| compound | symmetry | case | method | remark | engineering shear strain γm corresponding to the stress maximum [%] |
|---|---|---|---|---|---|
| Ge | Fd-3m | in shear on (001) along [110], other stresses relaxed | RPBE | not checked against measurements | 24.5 |